First-principles data

the gas-phase abstraction Al(CH3)3 + H → Al(CH2)(CH3)2 + H2 by PW6B95-D3(BJ)//ωB97X-D3(BJ) (remark: the same calculation in ωB97M-V missed its lab check on activation energies) -> enthalpic barrier at 298 K from infinitely separated reactants along the doublet reaction path 19.5 kJ/mol
gas-phase reaction AlH2(hfac) → Al(hfac) + H2, hfac: hexafluoroacetylacetonate by RPBE//ωB97M-V (remark: the same calculation in ωB97M-V missed its lab check on main-group barriers) -> one-step enthalpy of activation, 298 K 285.9 kJ/mol
the gas-phase reaction Ir(MeCp)(chd) → IrH(chd) + cyclo[C(CH2)CHCHCHCH], chd: 1,3-cyclohexadiene by r2SCAN+rVV10//PBE0-D3(BJ) (remark: the same calculation in ωB97M-V missed its lab check on main-group barriers; the saddle lies below the separated products; a bond opens before this saddle, over an unknown barrier) -> one-step enthalpy of activation, 298 K 180.5 kJ/mol
gas-phase reaction Al(N(CH3)2)2Cp → AlH(N(CH3)2)Cp + CH3NCH2 by CCSD(T)//PBE0-D3(BJ) (remark: the same calculation in ωB97M-V missed its lab check on main-group barriers) -> one-step enthalpy of activation, 298 K 178.0 kJ/mol
gas-phase reaction MoCl4 + HCOOH → Mo(HCOO)Cl3 + HCl by ωB97M-V//ωB97X-D3(BJ) (remark: this method missed its lab check on activation energies) -> activation enthalpy at 298 K relative to the separated reactants on the triplet surface 14.5 kJ/mol
gas-phase oxidative addition of SiH2Cl2 to PtCl2(CO)2 to form PtH(SiHCl2)Cl2(CO)2 by PW6B95-D3(BJ)//ωB97X-D3(BJ) (remark: the same calculation in ωB97M-V missed its lab check on activation energies) -> singlet TS enthalpy relative to isolated reactants (T = 298 K) 97.7 kJ/mol
the gas-phase reaction Mo(cyclo[CH2CHCHCHCHCHCH])(CO)2 + SiH3NHSiH3 → MoH(cyclo[CH2CHCHCHCHCHCH])(N(SiH3)2)(CO)2, second reactant: a molecular model of an imide bridge; surface modeled: silicon nitride by PBE0-D3(BJ)//ωB97X-D3(BJ) (remark: not checked against measurements) -> singlet TS enthalpy relative to isolated reactants (T = 298 K) -12.9 kJ/mol
gas-phase reaction SnCl3(NHMe) → SnHCl3 + HN=CH2 by ωB97M-V//PBE0-D3(BJ) (remark: not checked against measurements) -> Δ‡H at 298 K (one step) 254.0 kJ/mol, ΔG^‡ for one step at 298 K, 1 bar 258 kJ/mol, ΔG^‡ for one step at 500 K, 1 bar 261 kJ/mol, ΔG^‡ for one step at 700 K, 1 bar 263 kJ/mol
gas-phase reaction AlH(CH3)Cl → Al(CH3) + HCl by optB88-vdW//PBE0-D3(BJ) (remark: the same calculation in ωB97M-V missed its lab check on main-group barriers; the saddle lies below the separated products) -> one-step enthalpy of activation, 298 K 257.9 kJ/mol
the gas-phase protolysis SiCl(CH3)3 + N2H4 → SiCl(CH3)2(NHNH2) + CH4 by PBE0-D3(BJ)//ωB97X-D3(BJ) (remark: the same calculation in ωB97M-V missed its lab check on activation energies) -> singlet TS enthalpy relative to isolated reactants (T = 298 K) 202.0 kJ/mol
the gas-phase oxidative addition CoCp(CO) + SiH2Cl2 → Co(SiH2Cl)CpCl(CO) by PW6B95-D3(BJ)//ωB97X-D3(BJ) (remark: the same calculation in ωB97M-V missed its lab check on activation energies) -> activation enthalpy at 298 K relative to the separated reactants on the triplet surface 36.7 kJ/mol
the gas-phase reaction Zn(tBu)2 → ZnH(tBu) + Me2C=CH2 by r2SCAN-D4//PBE0-D3(BJ) (remark: not checked against measurements) -> Δ‡H at 298 K (one step) 169.9 kJ/mol
gas-phase oxidative addition CoCp(CO) + H2O → CoHCp(OH)(CO) by ωB97M-V//ωB97X-D3(BJ) (remark: this method missed its lab check on activation energies) -> activation enthalpy at 298 K relative to the separated reactants on the triplet surface 142.2 kJ/mol
the gas-phase oxidative addition Ru(CO)4 + CH3CH2I → Ru(C2H5)I(CO)4 by ωB97M-V//ωB97X-D3(BJ) (remark: this method missed its lab check on activation energies; backside and radical paths weren't searched) -> singlet TS enthalpy relative to isolated reactants (T = 298 K) 59.5 kJ/mol
gas-phase reaction Al(iPr-amd)(C2H5)2 → Al(CH3CH(CH3)NC(CH2)NCH(CH3)CH3)(C2H5) + C2H6, iPr-amd: N,N'-diisopropylacetamidinate by optB88-vdW//PBE0-D3(BJ) (remark: the same calculation in ωB97M-V missed its lab check on main-group barriers) -> one-step enthalpy of activation, 298 K 236.4 kJ/mol
gas-phase reaction Rh(Me-amd)(cod) + H2 → RhH(cod) + HMe-amd, Me-amd: N,N'-dimethylacetamidinato, cod: 1,5-cyclooctadiene by r2SCAN-D4//PBE0-D3(BJ) (remark: not checked against measurements; the saddle lies below the separated products; oxidative addition wasn't searched) -> enthalpy of activation, ΔH‡, at T = 298 K for a single step, with separated reactants as the zero of enthalpy 61.4 kJ/mol